Simulation summary

Compound; Space group; System; Method; Work function [eV]
Rh1 Ru2; C2/c; (001) surface plane, 8.5 Å film; DFT-PBE; 5.2